At the r²SCAN level, Sc5S4Cl2 (P-3m1, no. 164) shows a net spin moment of 0.0 μB/atom.

According to r²SCAN, AlCuLi4Si2 (P-4m2, no. 115) has a net spin moment of 0.0 μB/atom.

According to r²SCAN, Zn3Co (R3, no. 146) (remark: the magnetic order is undecided) has a net spin moment of 0.2 μB/atom.

At the r2SCAN0 level, Re2Rb4O9 (P21, no. 4) shows a net spin moment of 0.0 μB/atom.

At the r2SCAN+rVV10 level, Cu2Pr2Ba (Cmmm, no. 65) (remark: 4f moments left out; the magnetic order is undecided) shows a net spin moment of 0.1 μB/atom.

According to r²SCAN, InMg23Sr6 (Fm-3m, no. 225) has a net spin moment of 0.0 μB/atom.

At the HSE level, ZrN (P63/mmc) shows a net spin moment of 0.0 μB/atom.

At the HSE level, LaSbSiO6 (P21/c, no. 14) shows a net spin moment of 0.0 μB/atom.

According to r2SCAN+rVV10, Cd3In (R-3m) has a net spin moment of 0.0 μB/atom.

At the r2SCAN+rVV10 level, Be4TeSe3 (I-42m, no. 121) shows a net spin moment of 0.0 μB/atom.

At the r2SCAN+U level, TiZrCu4Gd4La4O20 (P-1, no. 2) shows a net spin moment of 0.0 μB/atom.

At the r²SCAN level, AgTl2BrCl2 (I4/mmm, no. 139) shows a net spin moment of 0.0 μB/atom.

According to r2SCAN+rVV10, Pb2Al5Te2 (P4/m, no. 83) has a net spin moment of 0.0 μB/atom.

At the rev-vdW-DF2 level, Hg3S2O7 (C2, no. 5) shows a net spin moment of 0.0 μB/atom.

According to r²SCAN, Al3Cu12Si4 (I-43d, no. 220) has a net spin moment of 0.0 μB/atom.

At the HSE level, ScNaSe2 (R-3m, no. 166) shows a net spin moment of 0.0 μB/atom.

According to r²SCAN, W5Nb4La4O27 (P4/mmm, no. 123) (remark: the magnetic order is undecided) has a net spin moment of 0.0 μB/atom.

According to r2SCAN+rVV10, Sn2SiS4 (P21/c) has a net spin moment of 0.0 μB/atom.

According to r2SCAN+rVV10, VNbTe2Cl6O2F8 (Cm, no. 8) has a net spin moment of 0.0 μB/atom.

At the HSE06+D3 level, zinc-blende boron phosphide shows a net spin moment of 0.0 μB/atom.

According to r²SCAN, Cu15Y2Ca (P6/mmm, no. 191) has a net spin moment of 0.0 μB/atom.

At the GGA-PBEsol level, CuHfSi2 (P4/nmm, no. 129) shows a net spin moment of 0.0 μB/atom.

At the r²SCAN level, B2P2O7F2 (R-3, no. 148) shows a net spin moment of 0.0 μB/atom.

At the r²SCAN level, NiNd4Si3O13 (P63, no. 173) (remark: 4f moments left out; the magnetic order is undecided) shows a net spin moment of 0.1 μB/atom.

According to r2SCAN+rVV10, Ac3AsSe2 (Immm, no. 71) has a net spin moment of 0.0 μB/atom.

According to r²SCAN, K2Na9LiAl2As6 (P1) has a net spin moment of 0.0 μB/atom.

According to r²SCAN, W2AlLiSi3N8 (Cm, no. 8) has a net spin moment of 0.0 μB/atom.

At the GGA-PBEsol level, WAlGe (P3212) shows a net spin moment of 0.0 μB/atom.

At the PBE0 level, Lu2O3 (C2/m) shows a net spin moment of 0.0 μB/atom.

According to HSE06+D3, SnGaS3 (P-3m1, no. 164) has a net spin moment of 0.0 μB/atom.

According to vdW-DF-cx, iridium ditelluride (P2/m, no. 10) has a net spin moment of 0.0 μB/atom.

According to r2SCAN+rVV10, PdTe5 (P-3m1) has a net spin moment of 0.0 μB/atom.